formula; system; method; remark; ⁶⁷Zn C_Q [MHz]; electric-field-gradient (EFG) asymmetry η
amorphous gallium zinc oxide with an atomic Ga:Zn ratio of 1:1; Zn atom (bonded to 5 O at 1.98 to 2.23 Å), quenched structure 3, no defects; r²SCAN; "such values missed their lab check; a learned potential made the glass; the sign means little, as η is near 1"; -9.5; 0.92